Calculated properties

| Formula | Space group | Case | Theory | Remark | Result |
|---|---|---|---|---|---|
| SnTeS4 | - | point defect Bi(Sn) in a sheet, substituted fraction x = 1/12 | PBEsol | doubtful | substitution energy 0.96 eV |
| MgC2O4 (magnesium oxalate) | P21/c | neutral point defect Cu(i), 28-atom cell, chemical potentials of the pure elements | HSE06 | doubtful: it includes the strain energy of another functional's geometry | defect formation energy 3.92 eV |
| Sc3VO7 | C2221 | point defect Zr(V), substituted fraction x = 1/4 | PBEsol | - | substitution energy -0.21 eV |
| Ga3Al5P2As6 | R3m | point defect In(Al) (site 4 of 5), substituted fraction x = 1/15 | HSE06 | doubtful: it includes the strain energy of another functional's geometry | substitution energy 0.71 eV |
| Y3Fe4Si4 | I-43m | neutral point defect V(Y), supercell of 33 atoms | HISS | - | density of states N(E) averaged over approximately EF ± 0.4 eV 0.454 states/eV per atom |
| BaYPt2 (110) surface | P4/mmm | 5.0 Å slab | r²SCAN | - | surface energy σ 0.73 J m-2 |
| ZnCd5Se3Te2S | Pm | - | PET-MAD-S 1.6 (machine-learned potential) | - | compression modulus 46 GPa |
| ordered NbS0.5Se1.5 | P-6m2 | neutral point defect S(Se) (site 3 of 3), 36-atom cell, chemical potentials of the pure elements | r²SCAN | doubtful: it includes the strain energy of another functional's geometry | defect formation energy -0.42 eV |